Simulation summary

cubic ordered AlSb0.125As0.875 (#216), Ti interstitial, alloy with an ordered atomic arrangement by DFT (r2SCAN) -> net atomic charge of Ti from Bader analysis, defect charge state +2 1.15 e, net atomic charge of Ti from Bader analysis, defect charge state +1 0.93 e